DFT results

Task: estimate the SOGGA11 result for FeSi-type ruthenium monosilicide [P213] (uniaxial strain ε = -1% along [110]).
Answer: strain energy per atom 1.088 meV per atom and axial stress under uniaxial loading (tensile positive) -2.456 GPa

Q: What does r2SCAN give for CoAu2CuSn2 [Immm] (uniaxial strain ε = +1.5% along [100]) (remark: not the ground state; doubtful)?
A: The strain energy per atom is -11.27 meV per atom and the axial stress under uniaxial loading (tensile positive) is -1.472 GPa.

Task: estimate the SevenNet-l3i5 (machine-learned potential) result for Nb5Mo3 [P4/mmm] (+2% biaxial strain in the (100) plane, other dimensions held).
Answer: strain energy per atom 17.84 meV per atom and average in-plane stress (tensile positive) 7.849 GPa

Q: What does LDA give for MgLa2GeO6 [R-3] (uniaxial strain ε = +2% along [11-20])?
A: The strain energy per atom is 2.822 meV per atom and the axial stress under uniaxial loading (tensile positive) is 4.903 GPa.

Task: estimate the r2SCAN+rVV10 result for SnS (tin monosulfide) [Cmc21] (-4.5% biaxial strain parallel to (001)).
Answer: strain energy per atom 20.88 meV per atom and average in-plane stress (tensile positive) -3.103 GPa

Task: estimate the r2SCAN+D4 result for In4As2PSb [I-4] (-1% biaxial strain parallel to (001)).
Answer: strain energy per atom 1.436 meV per atom and average in-plane stress (tensile positive) -0.801 GPa

Q: What does Stillinger-Weber (force field) give for Cd3Zn2STe4 [Cm] ((010) plane strained biaxially by -3.6%, remaining dimensions unchanged)?
A: The strain energy per atom is 30.83 meV per atom and the average in-plane stress (tensile positive) is -5.051 GPa.

Q: What does PET-MAD-S 1.6 (machine-learned potential) give for Zr3GeO8 [I-42m] (+1% biaxial strain parallel to (110))?
A: The strain energy per atom is 2.614 meV per atom and the average in-plane stress (tensile positive) is 3.622 GPa.

Q: What does r2SCAN give for Rb2Sc2F4Br3Cl [I4mm] (-1.5% biaxial strain parallel to (001))?
A: The strain energy per atom is 4.683 meV per atom and the average in-plane stress (tensile positive) is -2.085 GPa.

Task: estimate the PBEsol result for PbTi2SnO6 [Amm2] (+1.2% biaxial strain parallel to (001)).
Answer: strain energy per atom 1.466 meV per atom and average in-plane stress (tensile positive) 1.476 GPa

Q: What does CHGNet 0.3.0 (machine-learned potential) give for MgCdS2 [R3m] (+0.75% biaxial strain parallel to (0001))?
A: The strain energy per atom is 0.381 meV per atom and the average in-plane stress (tensile positive) is 0.376 GPa.

Q: What does r2SCAN give for epsilon-cobalt monosilicide (uniaxial strain ε = -1.5% along [111])?
A: The strain energy per atom is 2.632 meV per atom and the axial stress under uniaxial loading (tensile positive) is -5.395 GPa.

Task: estimate the vdW-DF3-opt2 result for Be2SSe [P-4m2] (+1% biaxial strain parallel to (100)).
Answer: strain energy per atom 1.648 meV per atom and average in-plane stress (tensile positive) 1.925 GPa

Q: What does r2SCAN+D3(BJ)+SOC give for In2Ga2As3Sb [P3m1] (uniaxial strain ε = +0.8% along [1-100])?
A: The strain energy per atom is 0.447 meV per atom and the axial stress under uniaxial loading (tensile positive) is 0.662 GPa.

Q: What does MACE-MPA-0 (machine-learned potential) give for Ac2YTl3Te6 [C2/m] (+2% biaxial strain parallel to (010))?
A: The strain energy per atom is 5.145 meV per atom and the average in-plane stress (tensile positive) is 1.028 GPa.

Task: estimate the PBEsol result for Ga2Al2As3Sb [C2] (-2% biaxial strain in the (001) plane).
Answer: strain energy per atom 7.541 meV per atom and average in-plane stress (tensile positive) -2.543 GPa

Q: What does PET-OMAD-S (machine-learned potential) give for CaZnGa2Al [I-4m2] (-1.5% biaxial strain parallel to (001))?
A: The strain energy per atom is 3.186 meV per atom and the average in-plane stress (tensile positive) is -1.868 GPa.

Task: estimate the CHGNet 0.3.0 (machine-learned potential) result for rhombohedral aluminum carbide [R-3m] (uniaxial strain ε = -1.5% along [1-100]).
Answer: strain energy per atom 1.332 meV per atom and axial stress under uniaxial loading (tensile positive) -2.276 GPa

Task: estimate the r2SCAN result for MgCdSnS3 [P3m1] ((11-20) plane strained biaxially by +1%, remaining dimensions unchanged).
Answer: strain energy per atom 2.170 meV per atom and average in-plane stress (tensile positive) 1.616 GPa

Task: estimate the SCAN+rVV10 result for CsRbSn2O3 [R-3m] (-2.4% biaxial strain parallel to (10-10)).
Answer: strain energy per atom 6.371 meV per atom and average in-plane stress (tensile positive) -1.654 GPa

Q: What does CHGNet 0.3.0 (machine-learned potential) give for GaAl2P2As [P3m1] (+2.25% biaxial strain in the (0001) plane)?
A: The strain energy per atom is 5.004 meV per atom and the average in-plane stress (tensile positive) is 1.663 GPa.

Q: What does r2SCAN+SOC give for B-tantalum pentoxide (-0.5% biaxial strain parallel to (001))?
A: The strain energy per atom is 0.552 meV per atom and the average in-plane stress (tensile positive) is -1.483 GPa.

Q: What does PBEsol give for AlP [P42/mnm] (+1.5% biaxial strain in the (100) plane)?
A: The strain energy per atom is 3.394 meV per atom and the average in-plane stress (tensile positive) is 1.781 GPa.

Task: estimate the PET-OMat-S (machine-learned potential) result for inverse Heusler Mn2FeGa [F-43m] (-1% biaxial strain parallel to (001)).
Answer: strain energy per atom 1.130 meV per atom and average in-plane stress (tensile positive) -1.583 GPa